Computed values

With RPBE on rescaled r²SCAN geometries, we obtain for cleavage fracture on a (100) plane decorated with Y_Cu substitutional defects in copper (Fm-3m) (Y coverage 3.92 atoms nm⁻² or 1 per 4 primitive 1×1 cells, no net cell charge, cleavage through a 1.79 Å interlayer gap) (remark: the same calculation in r2SCAN missed its lab check) a change in relaxed work of separation per Y atom (bulk-to-surface segregation energy, negative if embrittling) of -1.37 eV and a relative change in relaxed work of separation with respect to the pure crystal of -32.7 %.